formula & system & theory & remark & result \\
\hline
an N vacancy with added 2 F near the interface of pseudomorphic Al0.25Ga0.75N on GaN(0001) & 1.6 Å into the GaN from interface 1, the Ga face, (0001), of GaN against Al0.25Ga0.75N & HISS & one site in one model; not checked against measurements & E_pass (vs. F2 molecules, EF at GaN midgap, exothermic if negative) -7.38 eV; passivation reaction energy (negative if exothermic) from 2 HF, releasing H2 (Fermi level at mid-gap of GaN) -1.30 eV \\
an N vacancy with added 2 F near the interface of HfO2 on GaN(0001) & 1.5 Å into the GaN from interface 1, the Ga face, (0001), of GaN against HfO2 & HSE06 & one site in one model; the defect moves or rebonds away from this site; includes a wider rearrangement of the stack; not checked against measurements & E_pass (vs. F2 molecules, EF at GaN midgap, exothermic if negative) -6.76 eV; passivation reaction energy (negative if exothermic) from 2 HF, releasing H2 (Fermi level at mid-gap of GaN) -0.95 eV \\
F at an N vacancy near the interface of hexagonal BN with monolayer MoS2 & 1.8 Å into the h-BN from interface 1 & r2SCAN+rVV10 & one site in one model; includes a wider rearrangement of the stack; not checked against measurements & passivation energy relative to molecular F2, EF at mid-gap of single-layer MoS2, negative when exothermic -3.80 eV; passivation reaction energy (negative if exothermic) from HF, releasing 1/2 H2 (Fermi level at mid-gap of monolayer MoS2) -0.99 eV \\
an N vacancy with added F near the interface of SiO2 on the polar faces of GaN & 3.9 Å into the GaN from interface 1, the Ga face, (0001), of GaN against SiO2 & r²SCAN & one site in one model; not checked against measurements & E_pass (vs. F2 molecules, EF at GaN midgap, exothermic if negative) -4.38 eV; ΔEr of passivation by HF releasing 1/2 H2 (ΔEr < 0 exothermic), EF = midgap of GaN -1.57 eV \\
V_O–2F complex near the a-SiO2/β-Ga2O3(-201) interface & depth 1.0 Å in β-Ga2O3 (from interface 1) & r²SCAN & one site in one model; not checked against measurements & passivation reaction energy (negative if exothermic) exchanging atoms with F2 molecules (Fermi level at mid-gap of β-Ga2O3) -7.06 eV; passivation reaction energy (negative if exothermic) from 2 HF, releasing H2 (Fermi level at mid-gap of β-Ga2O3) -1.42 eV \\
near-interface O vacancy with incorporated F in the GeO2/Ge(001) stack & at a depth of 0.4 Å in amorphous GeO2 from interface 1 & HISS & one site in one model; not checked against measurements & passivation energy E_pass vs. molecular F2 (EF = Ev + Eg/2 of Ge, exothermic if negative) -3.80 eV; HF passivation energy E_pass with 1/2 H2 evolved (EF = Ev + Eg/2 of Ge, exothermic if negative) -0.76 eV \\
In-site Al with added F close to the a-HfO2/a-In2O3 interface & at a depth of 0.3 Å in amorphous In2O3 from interface 1 & HISS & one site in one model; the passivant doesn't stay bonded at the defect; not checked against measurements & DFT reaction energy of passivation against F2 molecules, EF at mid-gap in amorphous In2O3 (negative values exothermic) -1.27 eV; energy change on passivation from HF, evolving 1/2 H2, with the Fermi level at midgap of amorphous In2O3 (exothermic < 0) 1.77 eV \\
V_O–2F complex near the a-Al2O3/β-Ga2O3(-201) interface & at a depth of 0.7 Å in amorphous Al2O3 from interface 2 & HISS & one site in one model; a lower structure may be missing; includes a wider rearrangement of the stack; not checked against measurements & passivation reaction energy (negative if exothermic) exchanging atoms with F2 molecules (Fermi level at mid-gap of β-Ga2O3) -6.53 eV; passivation reaction energy (negative if exothermic) from 2 HF, releasing H2 (Fermi level at mid-gap of β-Ga2O3) -0.45 eV \\
a Ge dangling bond (backed by two Ge and one Si) with added F near the interface of SiO2 on relaxed Si0.25Ge0.75(001) & 0.5 Å into the Si0.25Ge0.75 from interface 2 & HSE06 & one site in one model; the site was built around H, so may be tight; a lower structure may be missing; not checked against measurements & E_pass (vs. F2 molecules, EF at Si0.25Ge0.75 midgap, exothermic if negative) -3.79 eV; ΔEr of passivation by HF releasing 1/2 H2 (ΔEr < 0 exothermic), EF = midgap of Si0.25Ge0.75 -0.88 eV \\
oxygen-vacancy–fluorine complex near the interface of an amorphous HfO2 film on amorphous SiO2 & at a depth of 2.0 Å in amorphous HfO2 from interface 1 & HSE06 & one site in one model; the defect moves or rebonds away from this site; a lower structure may be missing; not checked against measurements & DFT reaction energy of passivation against F2 molecules, EF at mid-gap in amorphous HfO2 (negative values exothermic) -4.68 eV; energy change on passivation from HF, evolving 1/2 H2, with the Fermi level at midgap of amorphous HfO2 (exothermic < 0) -1.77 eV \\
Si_2Ge≡Ge• dangling bond with added F, near the SiO2/relaxed Si0.75Ge0.25(001) interface & d_int = 1.4 Å (in Si0.75Ge0.25, from interface #1) & r²SCAN & one site in one model; the site was built around H, so may be tight; a lower structure may be missing; not checked against measurements & E_pass (vs. F2 molecules, EF at Si0.75Ge0.25 midgap, exothermic if negative) -3.81 eV; ΔEr of passivation by HF releasing 1/2 H2 (ΔEr < 0 exothermic), EF = midgap of Si0.75Ge0.25 -0.99 eV \\